Within r2SCAN meta-GGA, Ba2CaHg2 [#139] is found to have a hyperbolic window width ΔE of 0.00 eV, a C* of 4, a CIE L* of 81, an a* of 0.00, a b* component in CIE L*a*b* color space of 4 and a lowest of the three principal plasma energies of 2.24 eV.
In the lab, Cu2HgGeS4 (I-42m) shows a density of 5.5339 g/cm³ (tetragonal, low-temperature modification, X-ray density). In the lab, Cu2HgGeS4 (high-temperature orthorhombic, Pmn21) shows a band gap of 1.6 eV. stannite-type Cu2HgGeS4 was studied in HSE06 hybrid DFT, where its calculated min. direct gap equals 1.18 eV, its crystal density equals 5.44 g cm⁻³ and its ΔE vs. competing phases equals -22 meV/atom.
Within r2SCAN meta-GGA, SrMg2Al2 [#139] is found to have a ρ(300 K) of 15.0 micro-ohm cm.
Ba3AlSb3 [#64] was studied in r2SCAN meta-GGA, where its calculated band gap equals 0.78 eV.
Within linear response in PBEsol, LaAgBi2 [#129] is found to have an electron-phonon mass enhancement parameter λ of 0.37.
Within linear response in PBEsol, Lu2AuN2 [I4/mmm] is found to have an electron-phonon mass enhancement parameter λ of 0.23.
Within r2SCAN meta-GGA, PbPo(BO3)2 [#148] is found to have a crystal density of 6.62 g cm⁻³, a ΔE vs. competing phases of 29 meV/atom and an atomization energy per atom of 5.33 eV/atom.
Within PBE0, LaCd2SbO6 [#146] is found to have a magnetic moment per atom of 0.00 Bohr magnetons per atom.
Within HSE06 hybrid DFT, Mg2SnO4 [#65] is found to have an E_f of -2.22 eV/atom.
RbICl2 [#14] was studied in r²SCAN+rVV10, where its mean effective mass m* of the heavier charge carrier equals 2.38 m_0 and its ratio of the larger to the smaller of the average electron and hole effective masses equals 1.35.
TbTl9 [#65] was studied in PBEsol, at 300 K with vibrations, where its finite-temperature volume V at room temperature (DFT-PBEsol, vibrations included) equals 28.15 Å³ per atom.
Within DFT (PBE), Li2MgIrGe [#160] is found to have a crystal density of 6.76 g cm⁻³, a ΔE vs. competing phases of 14 meV/atom, an atomization energy per atom of 3.54 eV/atom and a DOS(EF) of 0.18 per eV per atom.